First-principles data

compound, space group, case, method, result
MgAl2CGe, P3m1, at 6 GPa, WC, D(E) averaged from about 0.2 eV below to about 0.2 eV above EF 0.160 states/eV per atom
barium chromium antimonide BaCrSb2, I4/mmm, -2.25% uniaxial strain along [001], DFT (PBE), D(E) averaged from about 0.2 eV below to about 0.2 eV above EF 0.752 states/eV per atom; maximum local spin moment 3.853 Bohr magnetons
hexagonal WC, P-6m2, -, DFT (PBEsol), D(E) averaged from about 0.2 eV below to about 0.2 eV above EF 0.146 states/eV per atom; Drude plasma energy ħω_p averaged over directions 3.283 eV; Drude plasma frequency for light polarized in the basal plane 3.313 eV; intraband plasma energy for polarisation parallel to the c axis 3.222 eV; directionally averaged resistivity–mean free path product 25.14 10⁻¹⁶ Ω m²; ρλ figure of merit for basal-plane transport 23.87 10⁻¹⁶ Ω m²
tungsten vanadium silicide WVSi2, Pmm2, +1.2% biaxial strain in the (010) plane, DFT (PBE), D(E) averaged from about 0.2 eV below to about 0.2 eV above EF 0.619 states/eV per atom; mean magnitude of the group velocity on the Fermi surface 3.432 10⁵ m/s; strain-induced change in total energy 1.588 meV atom⁻¹; average in-plane stress (tensile positive) 1.790 GPa
ordered ReS0.5Se1.5, P3m1, on the lattice of W2SSe3, rVV10, D(E) averaged from about 0.2 eV below to about 0.2 eV above EF 0.815 states/eV per atom
NbReS2Se2, P3m1, -, optB86b-vdW, D(E) averaged from about 0.2 eV below to about 0.2 eV above EF 0.761 states/eV per atom; spin polarization around the Fermi energy 5.59 %; maximum local spin moment 0.154 Bohr magnetons
Ta-Co compound TaCo2, Fd-3m, +0.5% biaxial strain in the (111) plane, DFT (r2SCAN), D(E) averaged from about 0.2 eV below to about 0.2 eV above EF 0.800 states/eV per atom; spin polarization around the Fermi energy 18.88 %; maximum local spin moment 1.463 Bohr magnetons
Ni-Cu-Zn compound Ni2CuZn3, P4/mmm, +1% biaxial strain in the (110) plane, RPBE, D(E) averaged from about 0.2 eV below to about 0.2 eV above EF 0.423 states/eV per atom; strain-induced change in total energy 1.913 meV atom⁻¹; average in-plane stress (tensile positive) 2.227 GPa
titanium palladium silicide TiPdSi2, Pmc2_1, -, DFT (r2SCAN), D(E) averaged from about 0.2 eV below to about 0.2 eV above EF 0.376 states/eV per atom
calcium hafnium cadmium carbide Ca3Hf3Cd2C2, P-4m2, -, DFT (PBEsol), D(E) averaged from about 0.2 eV below to about 0.2 eV above EF 0.868 states/eV per atom
rhenium cobalt boride Re2CoB2, P4/mbm, -, r2SCAN+rVV10, D(E) averaged from about 0.2 eV below to about 0.2 eV above EF 0.604 states/eV per atom
Ru-Pt compound Ru3Pt, Pm-3m, -, DFT (LDA), D(E) averaged from about 0.2 eV below to about 0.2 eV above EF 0.981 states/eV per atom; mean magnitude of the group velocity on the Fermi surface 5.954 10⁵ m/s